Simulation summary

Task: estimate the PBEsol ΔSCF on r2SCAN+rVV10 geometries result for a surface Ge atom (bonded to 3 Ge, and to Si of the adsorbate; 0.4 Å below the adsorbate-free surface's top heavy atom) beside intact adsorbed Si2Cl6 on clean Ge(100)-p(2×2) with buckled dimers (coverage 0.78 per nm²) (remark: its lab check passed, but had no case like this; a 3p hole stands in for the 3d one; at best metastable, as a reacted form is lower).
Answer: core-level Ge 3d5/2 binding energy (from the vacuum level of the adsorbate-free surface, calibrated to one measured line) 33.83 eV and core-level Ge 3d5/2 binding-energy shift (relative to the substrate's own line) 0.00 eV

Task: estimate the transition-state theory on r2SCAN+rVV10 result for the reaction Si-C + CH3OH → Si-OCH3 + H-C of one molecule with one Si-C bond in hydrogenated amorphous SiC with 42 atomic percent hydrogen (simulated as Si40C44H60) (at one 1.86 Å bond picked as typical, with the attacked Si bonded to 1 H and 3 C, and the leaving C to 4 Si at angles of 95°, 104° and 109° to the bond) (remark: not checked against measurements; the glass is a bond-switching model; may be several orders of magnitude too high; no tunnelling or back reaction).
Answer: log10 of the rate constant in s⁻¹ (once the molecule is beside the bond, 25 °C) -24.9 and log10 of the rate per bond in s⁻¹ (in equilibrium with the gas at 1 bar, 25 °C) -43.2

Task: estimate the HSE06 (relaxed in HSE06) + transition-state theory with r2SCAN prefactors result for interstitial H in amorphous InGaZnO4 of low density (4.75 g/cm³) (168-atom sample no. 4) (remark: a learned potential made the glass; the activation energy is too high, to judge by measurements).
Answer: activation energy of the defect's diffusivity (charge +1, 100 to 400 °C) 1.05 eV and log10 of the diffusivity's Arrhenius prefactor in cm²/s (charge +1, 100 to 400 °C) -1.9

Task: estimate the PBEsol on HSE06 geometries result for Lu on Hf's site next to Y on Hf's site in monoclinic HfO2 (P21/c) (charge -1, spin 1/2, about C1 symmetry, nucleus: O with 2 Hf at 1.99 to 2.11 Å and 1 Y at 2.17 Å, 2.92 Å from the atom with the most spin) (remark: this charge is never the stable one).
Answer: isotropic ¹⁷O hyperfine coupling a -4.30 MHz, axial ¹⁷O hyperfine coupling b (A∥ = a + 2b) -7.41 MHz, quadrupole coupling eQVzz/h of ¹⁷O -1.13 MHz and net spin on the atom (in its Voronoi cell) 0.048 electrons

Task: estimate the DD-PBE0 on HSE06 geometries result for a complex of a B monovacancy and a substitutional O impurity at the N site in c-BN (charge 0, spin 1, about C3v symmetry, nucleus: B with 4 N at 1.56 Å, 2.89 Å from the atom with the most spin, mean of 3 alike).
Answer: isotropic ¹¹B hyperfine coupling a -1.02 MHz, axial ¹¹B hyperfine coupling b (A∥ = a + 2b) 0.38 MHz, quadrupole coupling eQVzz/h of ¹¹B -0.04 MHz and net spin on the atom (in its Voronoi cell) -0.002 electrons

Q: What does rev-vdW-DF2 give for the band of the O-H stretch of OH bonded to Hf and Si (one mode per cell) at the reacting site after the step Hf-O-H* + Hf(NMe2)4 → Hf-O-Hf(NMe2)3* + HNMe2 (earlier: HfCl4 binds at O-H and loses Cl as HCl, then H2O replaces the grafted group's Cl with OH, releasing HCl (three times)) on α-cristobalite SiO2(101) with 4.9 single silanols per nm² (1.6 nm² cell) (remark: not checked against measurements; the product may have lower forms)?
A: The infrared intensity (per cell, field normal to the surface) is 13 km/mol.

Q: What does r²SCAN give for IrAl3 (P63/mmc) (Na3As-type structure, in shear on (11-20) along [1-100], other stresses relaxed)?
A: The strain energy (at 1.4% shear strain) is 0.4 meV/atom, the strain energy (at 3.5% shear strain) is 2.4 meV/atom, the strain energy (at 7% shear strain) is 10.9 meV/atom, the strain energy (at 10.5% shear strain) is 24.9 meV/atom, the strain energy (at 14% shear strain) is 44.1 meV/atom and the strain energy (at 17.5% shear strain) is 69.1 meV/atom.

Q: What does rev-vdW-DF2 give for the band of the symmetric Ga-C stretch of CH3 bonded to Ga (one mode per cell) at the reacting site after the step Ga(CH3)3(g) → Ga(CH3)2* + CH3* (at two bonded surface atoms (bare Si and bare Si)) on Si(110) with adsorbed H covering the rest of the surface (1.3 nm² cell) (remark: not checked against measurements; the product may have lower forms)?
A: The infrared intensity (per cell, field normal to the surface) is 12 km/mol.

Task: estimate the PBEsol ΔSCF on r2SCAN geometries result for Pt at a substitutional site in cubic C (#227) (charge 0, atom: C with 3 C at 1.43 to 1.53 Å and 1 Pt at 1.84 Å, 1.8 Å from the defect) (remark: such values missed their lab check; the ground state's spin is unsure; one k-point can split like atoms by about 0.3 eV).
Answer: core-level C 1s binding-energy shift (relative to the perfect crystal) -1.91 eV

Q: What does HSE give for a substitutional Sc impurity at the Hf site in hafnon (HfSiO4) (charge 0, spin 1/2, about C1 symmetry, nucleus: O with 1 Si at 1.67 Å, 1 Hf at 2.16 Å and 1 Sc at 2.71 Å, with the most spin) (remark: a lower, rearranged state exists)?
A: The isotropic ¹⁷O hyperfine coupling a is -49.4 MHz, the axial ¹⁷O hyperfine coupling b (A∥ = a + 2b) is -105 MHz, the quadrupole coupling eQVzz/h of ¹⁷O is -11.6 MHz, the field-gradient asymmetry η is 0.69, the net spin on the atom (in its Voronoi cell) is 0.669 electrons and the net s spin on the atom (in its PAW sphere) is 0.011 electrons.

Q: What does HSE give for a complex of a substitutional Mg impurity at the Al site and a substitutional Ga impurity at the Al site in θ-Al2O3 (charge 0, spin 1/2, on the Al site with 4 O at a mean 1.77 Å and the Al site with 6 O at a mean 1.93 Å, about C1 symmetry, nucleus: Ga with 4 O at 1.82 to 1.84 Å, part of the defect, 4.23 Å from the atom with the most spin) (remark: HSE06, which gave the structure, may spread the hole too far; the isotropic part lacks core polarization)?
A: The isotropic ⁶⁹Ga hyperfine coupling a is -3.21 MHz and the axial ⁶⁹Ga hyperfine coupling b (A∥ = a + 2b) is 0.23 MHz.

Q: What does r2SCAN+rVV10 give for the reaction Y* + 3 F* + 2 Al(CH3)3(g) → YF(CH3)2(g) + 2 AlF(CH3)2(g) at the added Y atom (originally bonded to 6 F) on YF3(010) carrying one additional YF3 formula unit (1.66 nm² cell) (remark: this method missed its lab check on which materials etch)?
A: The overall reaction energy per atom removed is 4.65 eV.

Task: estimate the r2SCAN+rVV10 result for h-BN monolayer (free-standing) with a four-atom hole from one N and its three neighbours, 6 rim atoms each holding one H, plus one He atom (at the transition state for passing through).
Answer: widening of the opening (mean in-plane move of the nearest N atoms away from the guest) 0.01 Å

Q: What does PBEsol on HSE06 geometries give for a complex of a substitutional Ga impurity at the Al site and a substitutional B impurity at the Al site in wurtzite AlN (charge +1, spin 1/2, about C1 symmetry, nucleus: N with 3 Al at 1.88 to 1.90 Å, with the most spin)?
A: The isotropic ¹⁴N hyperfine coupling a is 17.8 MHz, the axial ¹⁴N hyperfine coupling b (A∥ = a + 2b) is 31.2 MHz, the quadrupole coupling eQVzz/h of ¹⁴N is 5.02 MHz and the net spin on the atom (in its Voronoi cell) is 0.689 electrons.

Q: What does PBEsol on r2SCAN geometries give for a substitutional Mn impurity at the Si site in cubic NiSi2 (#225) (rich limits set by the pure elements or spontaneous vacancies, ignoring other compounds) (remark: not checked against measurements)?
A: The solution energy (Ni-rich, Mn from bulk Mn) is -0.51 eV and the solution energy (Si-rich, Mn from bulk Mn) is 0.17 eV.

Task: estimate the HISS result for an In vacancy near the interface of pseudomorphic In0.5Ga0.5As on InP(001) (0.8 Å into the InP from interface 1, at a site bonded to 2 As + 2 P) (remark: one site in one model; the defect moves or rebonds away from this site; a broken-symmetry spin state; the same calculation in HSE06 missed its lab check).
Answer: effective correlation energy U (charge -1) -0.04 eV